At the DFT (r2SCAN) level, Sr2NiPd3Ge4 [P-4m2, no. 115] shows a ρλ along the worst axis of 39.9 ×10⁻¹⁶ Ω m².